Within r2SCAN meta-GGA, a Ga atom (bonded to 4 O; 3.77 Å from the defect) at interstitial H (charge -1; as H on metal; nearest metals In at 1.8 Å, Ga at 2.5 Å, Ga at 2.7 Å, Ga at 2.9 Å and Ga at 3.0 Å) in amorphous indium gallium oxide with an atomic In:Ga ratio of 1:5 (remark: such values missed their lab check; a learned potential made the glass; usually not the lowest form at this charge) is found to have a ⁷¹Ga quadrupole coupling C_Q (eQV_zz/h) of -15.5 MHz and an asymmetry parameter of the nuclear quadrupole interaction of 0.54.
Within r2SCAN meta-GGA, a Ga atom (bonded to 4 O at 1.81 to 1.86 Å) (the highest in coupling of 3 such) in amorphous Ga-Zn oxide (Ga:Zn = 5:1) (defect-free, quenched sample 8) (remark: such values missed their lab check; a learned potential made the glass) is found to have a ⁷¹Ga quadrupole coupling C_Q (eQV_zz/h) of 10.6 MHz and an asymmetry parameter of the nuclear quadrupole interaction of 0.76.
Within r2SCAN meta-GGA, a Ga atom (with a share of the trapped electrons; neighbours O at 1.88 and 1.99 Å; H at 1.58 Å; nearest metal Ga at 2.40 Å; 1.0 Å from the defect) at an O vacancy with one H 2.3 Å away (charge -1; as H on metal; the missing O was bonded to 3 Ga; the metals nearest to the vacant site are Ga at 1.0 Å, Ga at 1.7 Å, Ga at 3.0 Å, Ga at 3.5 Å and Ga at 3.6 Å) in a-Ga2O3 (remark: such values missed their lab check; a learned potential made the glass; metals trap two of the electrons; includes a lasting rearrangement of the glass; the sign means little, as η is near 1) is found to have a ⁷¹Ga quadrupole coupling C_Q (eQV_zz/h) of 27.3 MHz and an asymmetry parameter of the nuclear quadrupole interaction of 0.98.
A Ga atom (neighbours O at 1.84, 1.86 and 1.89 Å; H at 1.59 Å; nearest metal Ga at 3.06 Å; 1.59 Å from the defect) at an O vacancy holding one H (charge -1; as H on metal; the missing O was bonded to 1 In and 3 Ga; nearest metals Ga at 1.8 Å, Ga at 2.0 Å, In at 2.5 Å, Ga at 2.5 Å and Ga at 3.1 Å) in a-In–Ga–Zn–O with cation ratio In:Ga:Zn = 1:4:1 was studied in LAK on r2SCAN geometries (remark: such values missed their lab check; a learned potential made the glass; metals trap two of the electrons, and in HSE06 such forms are almost never as stable as charge +1; the sign means little, as η is near 1), where its ⁷¹Ga quadrupole coupling C_Q (eQV_zz/h) equals 9.0 MHz and its asymmetry parameter of the nuclear quadrupole interaction equals 0.93.